Simulation summary

IrBaNaH6 in No. 216, neutral sodium on the iridium site (Na_Ir), 72-atom supercell, referenced to the pure elements; r2SCAN; defect formation energy: 8.3 eV
InAl3N3P in Pm, neutral P vacancy, 32-atom cell, from the pure elements; SevenNet-l3i5 (machine-learned potential); defect formation energy: 2.9 eV
Nb6InS8 in P3, neutral S interstitial, 30-atom cell, from the pure elements; r2SCAN+SOC (remark: doubtful: it includes the strain energy of another functional's geometry); defect formation energy: 0.5 eV
NbPd6Zn in P4/mmm, neutral Pd vacancy (next to 2 Nb, 8 Pd and 2 Zn), 32-atom cell, from the pure elements; r2SCAN+rVV10; defect formation energy: 2.0 eV